When the reaction SiH4(g) + H* → SiH3* + H2(g) (exchange with a surface group; the molecule's Si atom gives one of its own H atoms to the leaving group, and takes the surface's) at a surface Si atom on Si(001)-(2×1):H at an in-plane strain of +1.5% (2.44 nm² simulation cell) is calculated with rev-vdW-DF2//r2SCAN+rVV10 (remark: not checked against measurements), the adsorption energy before reaction, E(adsorbed) − E(separated) is -0.21 eV, the energy change on going from the separated reactants to the separated products is -0.21 eV, the energy change from separated reactants to products still adsorbed on the surface is -0.24 eV and the E_des (product) is 0.03 eV.
We ran HSE06-D3(BJ)//r2SCAN+rVV10 with a ωB97M-V cluster correction on the etch step (*O)3Si(CH3) + H2O(g) → (*O)3Si(OH) + CH4(g) (H2O replacing CH3) on α-cristobalite SiO₂(101) slab terminated by 4.9 single Si–OH groups per nm² of surface (lateral cell size: 1.63 nm²) (remark: not checked against measurements) and found that its E_ads = E(surface + reactant) − E(surface) − E(reactant) is -0.71 eV, its ΣE(isolated products) − ΣE(isolated reactants) is -1.12 eV, its relative energy of the adsorbed product state (separated reactants = 0) is -1.29 eV and its energy required to desorb the volatile reaction product is 0.17 eV.
We ran HSE06-D3(BJ)//r2SCAN+rVV10 on the reaction Si2H6(g) → Si2H5* + H* (dissociative adsorption) at the two atoms of one dimer (bare Ge and bare Ge) on clean Si0.5Ge0.5(001)-2×1, strained to the lattice of Si (−2.0%) (2.36 nm² cell) (remark: not checked against measurements; one random arrangement of the alloy) and found that its adsorption energy before reaction, E(adsorbed) − E(separated) is -0.83 eV and its E_rxn (product vs. separated reactants) is -2.06 eV.
When the reaction Si2H6(g) → Si2H5* + H* (dissociative adsorption) at the two atoms of one dimer (bare Ge and bare Ge) on otherwise H-terminated Ge(001)-(2×1) (2.56 nm² simulation cell) is calculated with rev-vdW-DF2//r2SCAN+rVV10 (remark: not checked against measurements), the adsorption energy before reaction, E(adsorbed) − E(separated) is -0.44 eV and the E_rxn (product vs. separated reactants) is -1.40 eV.
When the reaction N-H* + Hf(NEtMe)4 → N-Hf(NEtMe)3* + HNEtMe (first ligand exchange) on β-Si3N4(0001) with 6.0 NH2 and 6.0 NH per nm² (1.50 nm² cell) is calculated with ωB97M-V//r2SCAN+rVV10 (remark: not checked against measurements), the adsorption energy before reaction, E(adsorbed) − E(separated) is -1.04 eV, the energy change on going from the separated reactants to the separated products is -0.67 eV, the energy of reaction from isolated reactants to isolated products, at the best site identified is -0.87 eV and the energy change from separated reactants to products still adsorbed on the surface is -0.65 eV.
We ran r2SCAN+rVV10 on the reaction O-H* + Sn(NMe2)4 → O-Sn(NMe2)3* + HNMe2 (first ligand exchange) on hydroxylated monoclinic HfO2(001), with 7.6 bridging OH per nm² (1.06 nm² cell) (remark: not checked against measurements) and found that its adsorption energy before reaction, E(adsorbed) − E(separated) is -2.14 eV, its energy change on going from the separated reactants to the separated products is -1.63 eV, its energy of reaction from isolated reactants to isolated products, at the best site identified is -2.29 eV, its energy change from separated reactants to products still adsorbed on the surface is -2.29 eV and its E_des (product) is 0.66 eV.
When the reaction GeH4(g) → GeH3* + H* (dissociative adsorption) at the two atoms of one dimer (bare Si and bare Si) on clean Si0.25Ge0.75(001)-2×1, strained to the lattice of Si (−3.0%) (2.36 nm² cell) is calculated with rev-vdW-DF2//r2SCAN+rVV10 (remark: not checked against measurements; one random arrangement of the alloy), the adsorption energy before reaction, E(adsorbed) − E(separated) is -0.33 eV and the ΔE_rxn from the separated reactants to the product, at the most favourable site found is -2.02 eV.
When the reaction EtSH → SEt* + H* (dissociative adsorption) on clean (110) surface of W (1.13 nm² simulation cell) is calculated with rev-vdW-DF2//r2SCAN+rVV10 (remark: not checked against measurements), the adsorption energy before reaction, E(adsorbed) − E(separated) is -1.74 eV and the E_rxn (product vs. separated reactants) is -3.26 eV.